Calculated properties

compound, symmetry, case, theory, remark, result
rutile TiO2, "P42/mnm, no. 136", "Ir-on-Ti substitution (Ir_Ti), charge +3, spin 1, about D2h symmetry, nucleus: Ir with 6 O at 1.88 to 1.89 Å, part of the defect and with the most spin", HSE06, "transition-metal guests' couplings missed their lab check; the ground state is unsure; the orbital term is left out, and may be large; the isotropic part lacks core polarization; in a test radical the isotropic part was over 25% off the all-electron value", anisotropic ¹⁹³Ir hyperfine constant b (A∥ = a + 2b) 8.58 MHz
orthorhombic Si2CN4, "Aea2, no. 41", Li-on-Si substitution (Li_Si), r2SCAN, this charge state isn't settled, Li–N nearest-neighbour bond length for charge -3 1.97 Å; displacement of Li from the lattice site in charge state -3 0.23 Å
thermal ALD of NiSi2 on Si-terminated NiSi2(111) using Ni(Me-amd)2 followed by SiCl4 and then H2, -, "doses: 10 Pa for 2 s then 100 Pa for 10 s then 100 Pa for 10 s, with 5 s purges, Me-amd: N,N'-dimethylacetamidinate", a mean-field microkinetic model on optB88-vdW//rev-vdW-DF2 (worse than guessing on published processes), "this model missed its lab check; growth from the precursor alone may be false; the precursor already loosens a ligand as it lands; the model has no sink for the precursor's carbon, so any that stays limits growth; saturation is unsure, as dense layers rebuild the surface; no growth of NiSi2, with solid Si3N4 favoured; that may be false, as this functional puts deposition too far uphill; not yet steady", net areal density of Ni atoms added per cycle at 100 °C 0.0081 atoms/nm²; net areal density of Si atoms added per cycle at 100 °C 0.00 atoms/nm²
Y-doped tetragonal (P42/nmc) ZrO2 with Y on 12.5% of cation sites and compensating vacancies on 3.12% of O sites, -, "Zr28Y4O62 SQS supercell, one configuration, matched to the polar phase's (001) plane at +2% biaxial strain, own lowest-energy orientation", r2SCAN+rVV10, "this method missed its lab check; a more distorted form of the stress-free polar phase is lower; the tetragonal cell is distorted, and is tetragonal only on average", total energy relative to the ferroelectric orthorhombic (Pca2_1) film -18.0 meV per formula unit